Computed values

| Compound | Symmetry | System | Method | Result |
|---|---|---|---|---|
| hexagonal MnCu4In | No. 186 | (10-10) slab, slab thickness = 8.4 Å | r2SCAN | work function 4.4 eV |
| trigonal Ba6RhSb2 | No. 157 | neutral rhodium on the antimony site (Rh_Sb), 27-atom supercell | PBEsol | density of states within about 0.4 eV of the Fermi level 0.805 states/eV per atom |